Simulation summary

Hf₀.₂₅Zr₀.₇₅O₂ (Pca2₁) doped with Ge at 3.12% of the cation sublattice, fully relaxed at zero stress, one Zr₂₄Hf₇GeO₆₄ special quasirandom structure, uniform switching path that exchanges the polar and spacer layers | r2SCAN (remark: not checked against measurements) | relative energy of the reversed state (initial state = 0, dopants not redistributed) 0.5 meV per formula unit | P_sp (half the switching charge along c) 46.9 μC/cm²
orthorhombic Pca2_1 HfO₂ with Al and Si on 12.5% and 6.25% of the cation sites and compensating V_O on 3.12% of the O sites, fully relaxed at zero stress, one Hf₂₆Al₄Si₂O₆₂ special quasirandom structure, uniform switching path that exchanges the polar and spacer layers | LDA (remark: not checked against measurements; includes an atom's hop to another site) | relative energy of the reversed state (initial state = 0, dopants not redistributed) -31.7 meV per formula unit | P_sp (half the switching charge along c) 42.3 μC/cm²